{"compound": "(1 1 2)-oriented CaPRh2Zn surface", "space_group": "P4/nmm", "method": "r²SCAN", "workfunction [eV]": 3.94}
{"compound": "(01-15)-oriented GeRh3Tm2 surface", "space_group": "R-3m", "method": "r²SCAN", "workfunction [eV]": 3.78}
{"compound": "(2 1 0)-oriented AlBeNi2 surface", "space_group": "Fm-3m", "system": "spin-paired calculation", "method": "r²SCAN", "workfunction [eV]": 4.49}
{"compound": "TmAl2Ge2", "space_group": "P4/nmm", "system": "(101) surface", "method": "r²SCAN", "workfunction [eV]": 4.56}
{"compound": "(1 3 1)-oriented C5OZr6 surface", "space_group": "C2/m", "method": "r²SCAN", "workfunction [eV]": 3.12}
{"compound": "(11-26)-oriented Ag2Al7Ca3 surface", "space_group": "R-3m", "method": "r²SCAN", "workfunction [eV]": 3.64}
{"compound": "(0 0 1)-oriented BeN4ScTa2 surface", "space_group": "P2/m", "method": "r²SCAN", "workfunction [eV]": 4.17}
{"compound": "FeCo2Si3", "space_group": "P212121", "system": "(310) surface", "method": "r²SCAN", "workfunction [eV]": 5.05}
{"compound": "ScCuSb", "space_group": "F-43m", "system": "(110) surface", "method": "r²SCAN", "workfunction [eV]": 4.17}
{"compound": "Y2ZrN3", "space_group": "I4/mmm", "system": "(001) surface", "method": "r²SCAN", "workfunction [eV]": 1.70}
{"compound": "Pd4Sb", "space_group": "R-3m", "system": "(0001) surface", "method": "r²SCAN", "workfunction [eV]": 4.84}
{"compound": "(10-11)-oriented Ca2Pd6Si surface", "space_group": "R-3m", "method": "r²SCAN", "workfunction [eV]": 4.08}
{"compound": "(1 0 1)-oriented B2Ir5MnY2 surface", "space_group": "P4/mbm", "method": "r²SCAN", "workfunction [eV]": 3.45}
{"compound": "(0001)-oriented Au2Ca3Ni3 surface", "space_group": "R-3m", "system": "spin-paired calculation", "method": "r²SCAN", "workfunction [eV]": 3.07}
{"compound": "(1 1 1)-oriented Ge2SiVW4 surface", "space_group": "I4/mcm", "method": "GGA-PBEsol", "workfunction [eV]": 4.53}
{"compound": "(1 3 0)-oriented GaHf3N3Y2 surface", "space_group": "Cmcm", "method": "r²SCAN", "workfunction [eV]": 3.31}
{"compound": "(0 1 0)-oriented AcGeSn surface", "space_group": "Cmmm", "method": "r²SCAN", "workfunction [eV]": 4.48}
{"compound": "(1 0 1)-oriented GeHfNi surface", "space_group": "Pnma", "system": "spin-paired calculation", "method": "r²SCAN", "workfunction [eV]": 3.90}
{"compound": "(1 0 2)-oriented NSi2ThV2 surface", "space_group": "P4/mmm", "method": "r²SCAN", "workfunction [eV]": 3.87}
{"compound": "(10-10)-oriented AlC2HfTi2 surface", "space_group": "P63/mmc", "method": "r²SCAN", "workfunction [eV]": 3.79}
{"compound": "(1 1 0)-oriented La3MgO surface", "space_group": "Pm-3m", "method": "r2SCAN+rVV10", "workfunction [eV]": 2.80}
{"compound": "(0 0 1)-oriented Mo2NiRu surface", "space_group": "Pmmn", "system": "spin-paired calculation", "method": "r²SCAN", "workfunction [eV]": 4.79}
{"compound": "(1 0 0)-oriented C3Sc4 surface", "space_group": "I-43d", "method": "r2SCAN+rVV10", "workfunction [eV]": 2.67}
{"compound": "(0 0 1)-oriented LaRu3SnZr4 surface", "space_group": "P4/nmm", "method": "r²SCAN", "workfunction [eV]": 2.52}